We ran r²SCAN+rVV10 on the reaction O-H* + Ru(chd)(CO)3 → O-Ru(CO)3(chd·H)* (Ru(chd)(CO)3 = tricarbonyl(1,3-cyclohexadiene)ruthenium) at a full inhibitor layer of acetic acid (bound by AcOH + OH* → C2H3O2* + H2O; 0.7 per nm²) on methylated amorphous SiO2 with 2.8 Si-CH3/nm² and 1.4 OH/nm² (model of SiOCH) (1.45 nm² cell) (remark: an unconfirmed saddle; one patch of a glass that a learned potential made; the slab may have a lower form) and found that its TS bond length of the reacting H–C pair is 1.26 Å, its TS bond length of the reacting Ru–O pair is 3.53 Å, its TS bond length of the reacting O–H pair is 1.71 Å and its TS bond length of the reacting Ru–C pair is 2.38 Å.